DFT results

h-BN in P6$_3$/mmc, #194, Be-B pair (Be$_\text{B}$–B$_\text{N}$), at the measured lattice, charge 0, spin 1/2, about Cs symmetry, nucleus: Be with 3 N at 1.59 to 1.92 Å, part of the defect, 2.15 Å from the atom with the most spin / DD-PBE0 on HSE06 geometries (remark: the sign means little, as η is near 1) / quadrupole coupling eQVzz/h of ⁹Be -1.91 MHz